Calculated properties

crystal  space group  system  functional  remark  result  experiment
rutile (titanium(IV) oxide)  -  -0.8% uniaxial strain parallel to [001]  PBE+U  -  hole mass (harmonic mean over directions) 2.155 m_e; energy relative to the unstrained cell 0.795 meV/atom; uniaxial stress, positive in tension -2.900 GPa  unstrained TiO2 (anatase, I41/amd): hole mass = 0.8 m_e (298 K)
ZrVN₂  P4/mmm, no. 123  -  DFT-PBEsol  not the ground state  density of states within about 0.2 eV of the Fermi level 0.758 states/eV per atom; mean Fermi velocity 3.696 10⁵ m/s; spin polarisation near the Fermi level 44.42 %; largest spin moment on one atom 1.088 μB  -